DFT results

| formula | symmetry | system | functional | remark | result |
|---|---|---|---|---|---|
| HfZr2S5Te | P1, #1 | -1% biaxial strain in the (001) plane | optPBE-vdW | - | directional harmonic mean hole mass ⟨1/mh*⟩⁻¹ 0.352 mₑ |
| C10H8N2S2 | P2_1/c, #14 | at 6 GPa | MGGAC | - | directional harmonic mean hole mass ⟨1/mh*⟩⁻¹ 1.177 mₑ |
| Hf3Sn2S3Se7 | P3m1, #156 | - | r²SCAN+rVV10 | - | directional harmonic mean hole mass ⟨1/mh*⟩⁻¹ 0.588 mₑ |
| YSc2Al2N5 | C2/m, #12 | -0.5% biaxial strain in the (001) plane | PBEsol | - | directional harmonic mean hole mass ⟨1/mh*⟩⁻¹ 0.458 mₑ; energy relative to the unstrained structure 0.880 meV atom⁻¹; avg. in-plane stress (+ = tension) -2.442 GPa |
| wurtzite-stannite Cu2ZnGeS4 | - | +1.6% uniaxial strain along [010], other dimensions held | PBEsol | - | directional harmonic mean hole mass ⟨1/mh*⟩⁻¹ 0.322 mₑ; energy relative to the unstrained structure 1.738 meV atom⁻¹; uniaxial stress (tension positive) 2.071 GPa |
| CN | Pnnm, #58 | at 4 GPa | rSCAN | - | directional harmonic mean hole mass ⟨1/mh*⟩⁻¹ 0.606 mₑ |
| Ca3SnF2 | Cmcm, #63 | - | SG4 | - | directional harmonic mean hole mass ⟨1/mh*⟩⁻¹ 1.542 mₑ |
| NaCN | Cc, #9 | at 0.5 GPa | WC | doubtful | directional harmonic mean hole mass ⟨1/mh*⟩⁻¹ 3.146 mₑ |
| CsAuBr2 | P4/nmm, #129 | - | PBEsol+D3(BJ) | - | directional harmonic mean hole mass ⟨1/mh*⟩⁻¹ 1.093 mₑ; elastic tensor component C11 32.53 GPa; elastic tensor component C12 27.81 GPa; elastic tensor component C13 14.78 GPa; elastic tensor component C33 55.20 GPa |
| C6Cl2N2S4 | P2_1/c, #14 | at 4 GPa | GAM | doubtful | directional harmonic mean hole mass ⟨1/mh*⟩⁻¹ 1.669 mₑ |
| Ca2ScTaO6 | P4/mmm | - | mBJ | - | directional harmonic mean hole mass ⟨1/mh*⟩⁻¹ 1.596 mₑ |
| PbSrTi2O6 | P4/mmm | at 4 GPa | mBJ | doubtful | directional harmonic mean hole mass ⟨1/mh*⟩⁻¹ 0.949 mₑ |
| C8H8N18O8 | P-1 | +2% biaxial strain in the (001) plane | r²SCAN+D4 | doubtful: the result may have an error that comes from the set-up or the analysis | directional harmonic mean hole mass ⟨1/mh*⟩⁻¹ 5.352 mₑ |
| AlB4N5 | I-4 | +3% uniaxial strain along [001], other dimensions held | TPSS | - | directional harmonic mean hole mass ⟨1/mh*⟩⁻¹ 0.595 mₑ; energy relative to the unstrained structure 10.90 meV atom⁻¹; uniaxial stress (tension positive) 17.52 GPa |
| benzene I (C6H6) | - | - | r²SCAN+D3(BJ) | - | directional harmonic mean hole mass ⟨1/mh*⟩⁻¹ 2.435 mₑ |
| CoRh3Sb4S4 | R3, #146 | - | PBEsol | - | directional harmonic mean hole mass ⟨1/mh*⟩⁻¹ 0.414 mₑ |
| MgSc2S4 | R-3m | - | rev-vdW-DF2 | - | directional harmonic mean hole mass ⟨1/mh*⟩⁻¹ 2.167 mₑ |
| RbAgC2 | P4_2/mmc, #131 | - | PBEsol | doubtful | directional harmonic mean hole mass ⟨1/mh*⟩⁻¹ 1.084 mₑ |
| Rb2Al2BiAsH2 | Pm | -0.8% uniaxial strain along [010] | r2SCAN | doubtful | directional harmonic mean hole mass ⟨1/mh*⟩⁻¹ 0.282 mₑ |
| CH7P7O4 | Pc, #7 | at 1.5 GPa | rVV10 | doubtful | directional harmonic mean hole mass ⟨1/mh*⟩⁻¹ 1.402 mₑ |
| KAsSn2O6 | Amm2 | at 6 GPa | WC | - | directional harmonic mean hole mass ⟨1/mh*⟩⁻¹ 1.614 mₑ |
| Pb3CdTe4 | R-3m, #166 | - | r²SCAN+rVV10 | - | directional harmonic mean hole mass ⟨1/mh*⟩⁻¹ 0.244 mₑ; isotropic shear modulus μ (Hill approximation) 19.33 GPa; Young's modulus (Voigt–Reuss–Hill average) 51.07 GPa; elastic tensor component C11 71.31 GPa; elastic tensor component C12 34.87 GPa |
| Y2O2Te | I4/mmm | +1% biaxial strain in the (110) plane | rSCAN | - | directional harmonic mean hole mass ⟨1/mh*⟩⁻¹ 0.434 mₑ; energy relative to the unstrained structure 1.963 meV atom⁻¹; avg. in-plane stress (+ = tension) 1.725 GPa |
| C7H3F2P | P21/m | - | rVV10 | doubtful | directional harmonic mean hole mass ⟨1/mh*⟩⁻¹ 3.910 mₑ |
| Ge6H16O4P2 | P-1, #2 | - | rVV10 | - | directional harmonic mean hole mass ⟨1/mh*⟩⁻¹ 1.460 mₑ; isotropic shear modulus μ (Hill approximation) 5.02 GPa; Young's modulus (Voigt–Reuss–Hill average) 13.32 GPa; polycrystalline Poisson's ratio ν (Hill average) 0.326 |
| PbBi2S4 | Cmcm, #63 | - | PBEsol | doubtful | directional harmonic mean hole mass ⟨1/mh*⟩⁻¹ 0.470 mₑ |
| ZrGeO4 | P4/nbm, #125 | +1% biaxial strain in the (001) plane | AK13 | doubtful | directional harmonic mean hole mass ⟨1/mh*⟩⁻¹ 2.662 mₑ |
| C3FN | P2_1/m, #11 | at 3 GPa | GLLB-SC | - | directional harmonic mean hole mass ⟨1/mh*⟩⁻¹ 3.172 mₑ |
| CsPbGeO3F | P-6m2, #187 | - | r2SCAN | - | directional harmonic mean hole mass ⟨1/mh*⟩⁻¹ 1.031 mₑ |
| Li2HgGeS2Se2 | Fmm2 | +2% biaxial strain in the (001) plane | r2SCAN | doubtful | directional harmonic mean hole mass ⟨1/mh*⟩⁻¹ 0.608 mₑ |
| Ga4TeSeS2 | - | sheet, +1.5% uniaxial strain along a shortest lattice vector | PBEsol | - | directional harmonic mean hole mass ⟨1/mh*⟩⁻¹ 0.229 mₑ; energy relative to the unstrained structure 1.360 meV atom⁻¹; uniaxial stress (tension positive) 1.035 N/m |
| C6H9N3S2 | P21 | at 1 GPa | r²SCAN+D3(BJ) | - | directional harmonic mean hole mass ⟨1/mh*⟩⁻¹ 3.330 mₑ |